Computed values

HSEsol gives orthorhombic GaAlNAs (space group #25) (Pmm2 configuration, 22% heteroatomic pairs) a density of states within about 0.4 eV of the Fermi level of 0.084 states/eV per atom.